DFT results

- Pd2LiSb [Fm-3m, no. 225], V_{Li}^0 center, cell size N_atoms = 32: DFT (PBEsol) density of states within about 0.4 eV of the Fermi level 0.456 states/eV per atom
- L12 PtNi3 [Pm-3m, no. 221]: DFT (PBE) density of states within about 0.4 eV of the Fermi level 1.467 states/eV per atom, spin polarisation near the Fermi level -52.48 %, largest spin moment on one atom 0.710 μB
- WGeSi [I4mm, no. 107], V_{Si}^0 center, cell size N_atoms = 27: PW91 density of states within about 0.4 eV of the Fermi level 0.354 states/eV per atom
- HgMg2 [Pnma, no. 62]: DFT (PBE) density of states within about 0.4 eV of the Fermi level 0.344 states/eV per atom